HSE gives K3Lu3Se2S4 in C2/m a mass density of 4.870 g/cc, a ⟨d<sub>NN</sub>⟩ of 2.855 Å, an a-axis lattice constant of 6.913 Å, a cell length b of 11.99 Å, a lattice parameter c of 7.639 Å and a cell angle beta (conventional cell) of 90.17 degrees.
r²SCAN gives SrAlSiP3 in P21 (remark: doubtful) a directionally averaged hole effective mass (harmonic mean) of 0.654 mₑ.
rev-vdW-DF2 gives trigonal ScAlN<sub>2</sub> in P3m1, #156 a calculated bandgap energy of 3.1 eV.
In experiments on unstrained Bi2Te3 (R-3m), the smallest direct gap is 0.18 eV. HSE06+D3 gives tellurobismuthite (bismuth(III) telluride) (-3.6% uniaxial strain along [1-100]) a calculated minimum direct band gap of 0.876 eV, an energy relative to the unstrained structure of 7.056 meV atom⁻¹ and an applied uniaxial stress (σ > 0 for tension) of -1.876 GPa.
PBEsol+D3(BJ) predicts that rhombohedral Cd<sub>4</sub>ZnSTe<sub>4</sub> in R3m, #160 (remark: doubtful: it includes the strain energy of another functional's geometry) has a formation energy of -0.3 eV atom⁻¹.
GGA-PBEsol gives orthorhombic BaCa<sub>2</sub>S<sub>3</sub> in Immm, #71 a conduction-band effective mass of 0.47 mₑ.
GGA-PBEsol predicts that trigonal CsInTe in P3m1, #156 has a conduction-band effective mass of 0.47 mₑ.
r²SCAN gives MgZnSn2P3Sb in P1 an a-axis lattice constant of 5.898 Å, a cell length b of 5.953 Å, a lattice parameter c of 7.180 Å, a mass density of 4.353 g/cc and a ⟨d<sub>NN</sub>⟩ of 2.481 Å.
rSCAN predicts that triclinic H<sub>3</sub>F<sub>2</sub> in P1, #1 has a calculated bandgap energy of 9.3 eV.
PBEsol+DMFT predicts that rhombohedral vanadium(IV) sulfide in R3m, #160 (-3.6% uniaxial strain along [1-100], other dimensions held) has a largest screened d-shell local moment in the paramagnetic phase of 0.413 μB, a largest instantaneous d-electron local moment of 1.796 μB and a quasiparticle mass renormalization of 1.414.
RPA@r²SCAN predicts that ZrIrLiAl in F-43m (remark: doubtful: it includes the strain energy of another functional's geometry) has a formation energy of -0.7 eV atom⁻¹.
SevenNet-l3i5 (machine-learned potential) predicts that rhombohedral NaLaHf<sub>2</sub>O<sub>6</sub> in R3, #146 has a formation energy of -3.3 eV atom⁻¹.
HSE gives cubic Ba<sub>2</sub>ScAuO<sub>6</sub> in Fm-3m, #225 a lowest zone-center optical phonon frequency (negative if imaginary) of 118.8 1/cm.
HSE gives rhombohedral Hf<sub>3</sub>Al<sub>5</sub>B in R32, #155 a calculated bandgap energy of 0.0 eV.
DFT-LDA gives monoclinic V<sub>2</sub>Pt<sub>2</sub>S<sub>6</sub>TeSe in Cm, #8 (remark: doubtful: it includes the strain energy of another functional's geometry) a formation energy of -0.6 eV atom⁻¹.
PET-OMAD-S (machine-learned potential) gives monoclinic In<sub>2</sub>Al in C2/m, #12 a volume of 23 Å³ per atom.